Calculated properties

When an O atom (bonded to 2 Ga and 1 Zn; 2.93 Å from the defect) at an O vacancy holding one H (charge +1; as H on metal; the missing O was bonded to 3 Ga; nearest metals Ga at 1.8 Å, Ga at 2.3 Å, Ga at 2.8 Å, Ga at 3.0 Å and Ga at 3.1 Å) in amorphous In-Ga-Zn oxide (In:Ga:Zn = 1:4:1) is calculated with r²SCAN (remark: such values missed their lab check; a learned potential made the glass), the quadrupole coupling C_Q of ¹⁷O is 3.87 MHz and the field-gradient asymmetry η is 0.85.
When Ir on Al's site in α-Al2O3 in R-3c is calculated with r²SCAN (remark: this charge state isn't settled), the distance from the Ir atom to its nearest neighbour, O (charge 0) is 2.04 Å, the displacement of the Ir atom from the lattice site (charge 0) is 0.07 Å, the distance from the Ir atom to its nearest neighbour, O (charge -1) is 2.05 Å, the displacement of the Ir atom from the lattice site (charge -1) is 0.03 Å, the distance from the Ir atom to its nearest neighbour, O (charge -4) is 1.96 Å and the displacement of the Ir atom from the lattice site (charge -4) is 1.03 Å.
When the surface reaction CH2NC(CH3)NC* + O* ⟶ CHNC(CH3)NC* + OH* on the Co(0001) slab is calculated with RPBE//rev-vdW-DF2, the activation barrier from the separately adsorbed reactants is 1.04 eV.
When outward diffusion of O at the Si-terminated CoSi2(111) surface (2.0 O atoms/nm², from its most stable site up to 2.58 Å deep to that on the surface) is calculated with r2SCAN+rVV10 + harmonic transition-state theory on rescaled rev-vdW-DF2 geometries and vibrations (remark: not checked against measurements; the thin clean slab is slightly more stable with its upper planes slid), the log10 of the rate constant in s⁻¹ (200 °C) is 6.0, the log10 of the rate constant in s⁻¹ (300 °C) is 7.2 and the log10 of the rate constant in s⁻¹ (400 °C) is 8.1.
We ran r²SCAN on an O atom (bonded to 2 In and 1 Zn; to 3 In and 1 Zn without the defect; 2.98 Å from the defect) at interstitial H (charge +1; as a hydroxyl; nearest metals Ga at 2.5 Å, In at 2.6 Å, In at 2.6 Å, Zn at 2.8 Å and In at 2.9 Å) in amorphous In-Ga-Zn oxide (In:Ga:Zn = 2:1:1) (remark: such values missed their lab check; a learned potential made the glass; the sign means little, as η is near 1) and found that its quadrupole coupling C_Q of ¹⁷O is -2.56 MHz and its field-gradient asymmetry η is 0.99.
We ran scalar-relativistic PBE0 on the Te + Re system (two neutral atoms in free space) (lowest electronic state found, relative to the separate atoms) (remark: not checked against measurements; lacks spin-orbit coupling, which matters here) and found that its interaction energy (1.8 Å apart) is 7.590 eV, its interaction energy (2 Å apart) is 0.897 eV, its interaction energy (2.2 Å apart) is -1.915 eV and its interaction energy (2.4 Å apart) is -2.738 eV.
We ran LDA on tetragonal (P42/nmc) HfO2:Er with Er at a cation-site fraction of 6.25% and compensating V_O at an O-site fraction of 1.56% (clamped to the polar phase's (001) plane at 0% biaxial strain, in its own lowest orientation, one quasi-random Hf30Er2O63 cell) (remark: the same calculation in r2SCAN+rVV10 missed its lab check; the tetragonal cell is distorted, and is tetragonal only on average; linear only in small fields) and found that its mean static permittivity (at fixed strain) is 33.1, its static permittivity normal to the film (at fixed strain, with its fourfold axis in the film's plane) is 37.2, its lowest principal static permittivity (at fixed strain) is 21.0, its middle principal static permittivity (at fixed strain) is 33.3 and its highest principal static permittivity (at fixed strain) is 45.0.
When Pt(CH2)(CH3)(cod) adsorbed on Si-terminated PtSi(011) (axes b < a < c) (cod: 1,5-cyclooctadiene) is calculated with optB88-vdW//rev-vdW-DF2 (remark: the same calculation in rev-vdW-DF2 missed its lab check), the formation energy (against Pt(s), CH4(g) and H2(g)) is 7.69 eV.
When a C atom (in C4H10AlO; bonded to 3 H and C; one of 2 alike) of the adsorbed product of the step Si-H* + AlMe2(OiPr) → Si-AlMe(OiPr)* + CH4 on silicon (100) surface in the 2×1 reconstruction with one hydrogen atom bonded to each dimer atom (coverage 0.85 per nm²) is calculated with r2SCAN ΔSCF on r2SCAN+rVV10 geometries (remark: not checked against measurements; the product may have lower forms), the core-level C 1s binding-energy shift (relative to C bonded to 3 H and C in gaseous AlMe2(OiPr)) is -0.99 eV, the initial-state part of the C 1s shift (relative to C bonded to 3 H and C in gaseous AlMe2(OiPr)) is 0.17 eV and the final-state (screening) part of the C 1s shift (relative to C bonded to 3 H and C in gaseous AlMe2(OiPr)) is -1.16 eV.
When the gas-phase dissociative ionization e⁻ + SiH2Ph → SiH2⁺ + Ph + 2 e⁻ is calculated with ωB97M-V//ωB97X-D3(BJ) (remark: not checked against measurements), the thermochemical threshold energy at 0 K is 12.20 eV.
When the decomposition of chemisorbed or physisorbed CH2N to surface-bound CH2 and N on Al/Rh-terminated RhAl(110) is calculated with harmonic transition-state theory on RPBE//rev-vdW-DF2, the log10 of the forward rate constant in s⁻¹ (200 °C) is -9.2, the log10 of the forward rate constant in s⁻¹ (300 °C) is -5.3, the log10 of the forward rate constant in s⁻¹ (400 °C) is -2.5 and the log10 of the backward rate constant in s⁻¹ (300 °C, per site at unit coverages) is 3.4.
We ran B2GP-PLYP-D3(BJ)//ωB97X-D3(BJ) on the gas-phase dissociative electron attachment e⁻ + MgH(iPr) → MgH⁻ + iPr (remark: not checked against measurements) and found that its thermochemical threshold energy at 0 K is 1.42 eV.